{"formula": "methylated amorphous SiO2 (a model of SiOCH), with 2.8 Si-CH3 and 1.4 OH per nm²", "case": "reaction OH* + Hacac → acac* + H2O (Hacac = acetylacetone (enol)), 1.45 nm² cell", "xc": "rev-vdW-DF2//r²SCAN+rVV10", "remark": "r2SCAN+rVV10 missed its lab check on barriers; a higher saddle may lie on the way; a lower path may exist; one patch of a glass that a learned potential made; the slab may have a lower form", "activation barrier from the adsorbed state [eV]": 1.35, "transition-state level, with the zero of energy at the separated reactants [eV]": 0.56}
{"formula": "Si(001)-(2×1), bare except at the reaction site", "case": "reaction CH3* + H* → CH4(g) (recombinative desorption) at the two atoms of one dimer (Si-CH3 and Ge-H), surface cell area 2.36 nm²", "xc": "rev-vdW-DF2//r²SCAN+rVV10", "remark": "r2SCAN+rVV10 missed its lab check on barriers; a higher saddle may lie on the way; other bonds change too; the surface rearranged as it relaxed", "energy barrier [eV]": 2.12, "backward barrier from the adsorbed products [eV]": 1.14}
{"formula": "Si(111):H", "case": "reaction SiHCl(g) + H* → SiH2Cl* (insertion in a surface bond) at a surface Si atom, 1.15 nm² surface cell", "xc": "r²SCAN+rVV10", "remark": "not checked against measurements", "activation energy from the adsorbed state [eV]": 0.01, "energy of the activated complex with the isolated reactants taken as zero [eV]": -0.76, "reverse activation energy [eV]": 1.80}
{"formula": "bare β-Si3N4(0001)", "case": "etch step CF4(g) → CF2 (on 1 N) + 2 F (each on 1 Si) (CF4 breaking its C-F bond), 1.50 nm² cell", "xc": "rev-vdW-DF2//r²SCAN+rVV10", "remark": "not checked against measurements; the surface is metastable, as it has a lower form", "activation energy from the adsorbed state [eV]": 0.39, "relative energy of the transition state, with the separated reactants as zero [eV]": 0.16, "reverse activation energy [eV]": 4.87, "overall activation energy, taken as the largest climb from any state to a later one [eV]": 0.39}